Simulation summary

We ran rev-vdW-DF2 on acac adsorbed on Al-terminated Ni2Al3(10-11) (acac: acetylacetonate) and found that its shortest bond from adsorbate O to surface Al is 1.82 Å, its shortest bond from adsorbate C to surface Al is 2.08 Å, its longest C-C bond length within the adsorbate is 1.52 Å and its longest C-O bond length within the adsorbate is 1.48 Å.
When O2 adsorbed on a clean amorphous Al2O3 surface (coverage 0.90 per nm², intact) is calculated with r²SCAN+rVV10 (remark: one small patch, and a learned potential made the glass), the shortest bond from adsorbate O to surface Al is 2.23 Å and the largest change in O-O bond length on adsorption is 0.003 Å.
We ran rev-vdW-DF2 on Ru(acac)2(CO)2 adsorbed on Al-terminated RuAl(100) precovered with 1.9 CH3CH(CH2)CH3 per nm² (1.61 nm² cell, acac: acetylacetonate) and found that its shortest bond from adsorbate O to surface Al is 1.81 Å, its shortest bond from adsorbate C to surface Al is 2.12 Å, its longest Ru-C bond length within the adsorbate is 2.34 Å, its longest C-C bond length within the adsorbate is 1.52 Å, its longest Ru-O bond length within the adsorbate is 2.30 Å and its longest C-O bond length within the adsorbate is 1.46 Å.